r2SCAN-D4//PBE0-D3(BJ) predicts that the gas-phase reaction AlCl2(OH) → AlCl2 + OH (remark: not checked against measurements) has a bond dissociation enthalpy at 298 K of 509.7 kJ/mol.
CCSD(T)//PBE0-D3(BJ) predicts that the gas-phase reaction ZnCl(NC4H8) → ZnCl + NC4H8 (NC4H8: pyrrolidino) (remark: not checked against measurements) has a bond dissociation enthalpy at 298 K of 295.5 kJ/mol.
CCSD(T)//PBE0-D3(BJ) predicts that the gas-phase reaction RhCl2 → RhCl + Cl (remark: not checked against measurements; spin-orbit coupling is treated only roughly; the program warned about an electronic state) has a bond dissociation enthalpy at 298 K of 263.6 kJ/mol.
ωB97M-V//PBE0-D3(BJ) predicts that the gas-phase reaction ScHCl2 → ScCl2 + H (remark: not checked against measurements) has a bond dissociation enthalpy at 298 K of 287.1 kJ/mol, a reaction free energy at 298 K and 1 bar of 256 kJ/mol, a reaction free energy at 500 K and 1 bar of 234 kJ/mol and a reaction free energy at 700 K and 1 bar of 212 kJ/mol.
r2SCAN-D4//PBE0-D3(BJ) gives the gas-phase reaction BEtCl2 → BCl2 + Et (remark: not checked against measurements) a bond dissociation enthalpy at 298 K of 392.1 kJ/mol.
CCSD(T)//PBE0-D3(BJ) gives the gas-phase reaction In(NHtBu)3 → In(NHtBu)2 + NHtBu (remark: not checked against measurements) a bond dissociation enthalpy at 298 K of 278.7 kJ/mol.
r2SCAN-D4//PBE0-D3(BJ) predicts that the gas-phase reaction B(allyl)Me2 → BMe2 + allyl (remark: not checked against measurements) has a bond dissociation enthalpy at 298 K of 324.8 kJ/mol.
r2SCAN-D4//PBE0-D3(BJ) predicts that the gas-phase reaction TiCl3(NHtBu) → TiCl3 + NHtBu (remark: not checked against measurements) has a bond dissociation enthalpy at 298 K of 331.8 kJ/mol.
ωB97M(2)//PBE0-D3(BJ) predicts that the gas-phase reaction Hf(CH2tBu)(NMe2)3 → Hf(NMe2)3 + CH2tBu (remark: not checked against measurements) has a bond dissociation enthalpy at 298 K of 327.0 kJ/mol.
CCSD(T)//PBE0-D3(BJ) gives the gas-phase reaction WCl4(NMe2)2 → WCl4(NMe2) + NMe2 (remark: not checked against measurements) a bond dissociation enthalpy at 298 K of 233.2 kJ/mol.
PBE0-D3(BJ) gives the gas-phase reaction Ga(NMe2)2 → Ga(NMe2) + NMe2 (remark: not checked against measurements) a bond dissociation enthalpy at 298 K of 100.9 kJ/mol and a reaction entropy change at 298 K, 1 bar of 167 J/(mol K).
r2SCAN-D4//PBE0-D3(BJ) predicts that the gas-phase reaction WO(OtBu)4 → WO(OtBu)3 + OtBu (remark: not checked against measurements) has a bond dissociation enthalpy at 298 K of 351.4 kJ/mol.
ωB97M(2)//PBE0-D3(BJ) gives the gas-phase reaction Sn(NHMe)4 → Sn(NHMe)3 + NHMe (remark: not checked against measurements) a bond dissociation enthalpy at 298 K of 275.9 kJ/mol.
CCSD(T)//PBE0-D3(BJ) predicts that the gas-phase reaction Cu(acac)(NMe3) → Cu(acac) + NMe3 (acac: acetylacetonato) has a bond dissociation enthalpy at 298 K of 142.1 kJ/mol.
ωB97M-V//PBE0-D3(BJ) predicts that the gas-phase reaction FeF3 → FeF2 + F (remark: unsure, as CCSD(T) disagrees) has a bond dissociation enthalpy at 298 K of 326.7 kJ/mol, a reaction free energy at 298 K and 1 bar of 292 kJ/mol, a reaction free energy at 500 K and 1 bar of 268 kJ/mol and a reaction free energy at 700 K and 1 bar of 244 kJ/mol.
CCSD(T)//PBE0-D3(BJ) predicts that the gas-phase reaction MgCp2(NH2Me) → MgCp2 + MeNH2 (remark: not checked against measurements) has a bond dissociation enthalpy at 298 K of 44.2 kJ/mol.